Simulation summary

- AlN (P42/mnm): HSE06 hybrid DFT density ρ 3.152 g/cm^3, ⟨dNN⟩ 1.862 angstrom, lattice parameter a 5.281 angstrom, c-axis lattice parameter 3.097 angstrom, average nearest-neighbor distance around Al (CN = 4) 1.886 angstrom; vs lab value: AlN (wurtzite, P63mc): density 3.26 g/cm³ (300 K)
- CaCuAgSi2 (I-4m2): r2SCAN meta-GGA density ρ 5.057 g/cm^3, ⟨dNN⟩ 2.556 angstrom, lattice parameter a 4.146 angstrom, c-axis lattice parameter 10.23 angstrom, average distance from the Cu site to its 4 nearest neighbors 2.502 angstrom
- Se5Sn4Te3 (P3m1): r2SCAN+rVV10 density ρ 6.398 g/cm^3, ⟨dNN⟩ 2.890 angstrom, lattice parameter a 3.947 angstrom, c-axis lattice parameter 24.09 angstrom, average distance from the Sn site to its 6 nearest neighbors 2.914 angstrom
- O2Ru2S4Sr (C2): DFT (PBEsol) density ρ 4.571 g/cm^3, ⟨dNN⟩ 2.148 angstrom, lattice parameter a 5.847 angstrom, b-axis length 10.13 angstrom, c-axis lattice parameter 5.538 angstrom, lattice angle β of the conventional cell 94.92 degrees